formula; space group; system; method; result
Al4NiLa2Ge2; I4/mmm; (100) surface, 8.5-Å-thick slab; r²SCAN+rVV10; near-Fermi-level density of states (DOS, window half-width ≈ 0.2 eV) 0.471 states/eV per atom
Co2LaP2; P4/nmm; (100) surface, 6.0-Å-thick slab; SOGGA; "near-Fermi-level density of states (DOS, window half-width ≈ 0.2 eV) 0.836 states/eV per atom; spin polarisation of the electronic states near the Fermi level -8.88 %; largest local magnetic moment (spin contribution) 0.936 μ_B"